Computed values

Calculations on Pt$_{6}$CdAg$_{3}$ (space group Pm) with DFT (PBEsol) yield a mean distance from Ag to its 12 nearest neighbours of 2.810 Å and a mean distance from Cd to its 12 nearest neighbours of 2.809 Å.
Calculations on Mg$_{3}$Pd$_{6}$AgAu$_{2}$ (space group C2/m) with r2SCAN meta-GGA yield a mean distance from Ag to its 12 nearest neighbours of 2.825 Å and a mean distance from Au to its 12 nearest neighbours of 2.821 Å.
With r2SCAN meta-GGA, we obtain for Ti$_{4}$CuAgAl$_{6}$ (space group C2/m) a mean distance from Ag to its 12 nearest neighbours of 2.808 Å and a mean distance from Cu to its 12 nearest neighbours of 2.789 Å.
Calculations on Sr$_{2}$Au$_{4}$ZnAgAl$_{4}$ (space group C2/m) with r2SCAN meta-GGA yield a mean distance from Ag to its 12 nearest neighbours of 2.894 Å and a mean distance from Zn to its 12 nearest neighbours of 2.885 Å.